Simulation summary

exit-channel complex of the gas-phase TiI4 + In(CH3)3 → Ti(CH3)I3 + In(CH3)2I ligand exchange, spin multiplicity 1 | ωB97X-D3(BJ) | separation of the indium and iodine atoms between which the reaction forms a bond: 2.81 Å | In-I MBO (bond formed on reaction): 0.54